We ran DFT-PBEsol on Ca2B2SiO7 (P-421m) (remark: doubtful) and found that its hole effective mass (harmonic mean over directions) is 4.430 m_0.

We ran PET-OMat-S (machine-learned potential) on Hf3Rh2Ru (No. 123) (at 8 GPa) and found that its mean atomic volume is 16.6 Å3/atom.